Q: What does PBE give for an Al substitutional on Si (AlSi) in A15 Cr$_{3}$Si (1 in 8) (remark: doubtful: it includes the strain energy of another functional's geometry)?
A: The substitutional energy is 1.02 eV.

In the lab, O2Ru (P42/mnm) shows a work function of 4.8 eV.
Q: What does PBEsol give for the rutile O$_{2}$Ru(001) surface (6.2 Å film)?
A: The electron work function is 4.47 eV.

Q: What does r²SCAN give for the GeNiPdSi(110) surface (Pmm2, no. 25) (4.6 Å film)?
A: The N(E) within ~0.2 eV of E$_{F}$ is 0.272 states/eV per atom.

Task: estimate the MACE-MPA-0 (machine-learned potential) result for Ge$_{4}$Ni$_{2}$PdPt (Pm, no. 6).
Answer: heat of formation -0.39 eV/atom

Task: estimate the PBE+D3(BJ) result for a 2D form of GeS$_{2}$ (P4$_{2}$/nmc, no. 137) (2 layers).
Answer: E$_{vac}$ − E$_{VBM}$ 5.62 eV

Task: estimate the PBEsol result for the BiLi$_{2}$S$_{4}$Sc(010) surface (C2/m, no. 12) (5.7 Å film).
Answer: ⟨d$_{NN}$⟩ 2.473 Å, film thickness measured between the outermost atomic centers 4.021 Å and shortest interatomic distance 2.393 Å

Q: What does HSE06@PBE give for Al$_{6}$As$_{5}$P (P3m1, no. 156)?
A: The calculated largest spacing between adjacent energy levels near the Fermi level is 2.019 eV and the calculated E$_{gap}$ (HOMO-LUMO) is 2.019 eV.

Q: What does r²SCAN give for the IrSi$_{2}$Ti(010) surface (P2$_{1}$/m, no. 11) (8.0 Å film)?
A: The N(E) within ~0.2 eV of E$_{F}$ is 0.579 states/eV per atom.